Computed values

Cr2TeO6 [P42/mnm], element: O, hole: whole by r²SCAN, with a whole hole -> first inflection point of the O K-edge with a full core hole 531.0 eV, full-core-hole first-peak position in O 1s XAS 531.7 eV, absorption cross-section at the first O K-edge peak with a full core hole 0.934 Mb, position of the oxygen K-edge absorption maximum in the full core-hole (FCH) approximation 541.6 eV